DFT results

trigonal Te [P3121], (0001) surface, 13.9 Å film by DFT-HSE06 -> WF 4.79 eV [measured: Te (P3121): work function = 4.73 eV (approximate, photoelectric threshold)]
BeTiB [P-6m2], (11-20) surface, 6.6 Å film by DFT-PBEsol -> WF 4.24 eV
ZrTiSi₂ [Pmc2₁], (010)-oriented surface, d_slab = 15.5 Å by DFT-PBE -> WF 3.75 eV
L10 NiCu, (101)-oriented surface, d_slab = 12.0 Å by DFT (LDA) -> WF 5.39 eV
nickel monoboride, (001)-oriented slab, ca. 9 Å thick by DFT-PBEsol -> WF 5.32 eV
double perovskite Ba₂LiOsO₆, (110)-oriented surface, d_slab = 8.6 Å by DFT-PBEsol -> WF 4.20 eV
iron monoboride, (001)-oriented slab, ~7 Å thick, outermost B replaced by P by DFT-PBE -> WF 4.89 eV
Sb₂Se₂Te, neutral Sb vacancy (next to 3 Se and 3 Te) in a sheet, in-plane strain εxx = εyy = +1.5%, 35 atoms per cell by DFT-PBE (remark: doubtful) -> WF 5.21 eV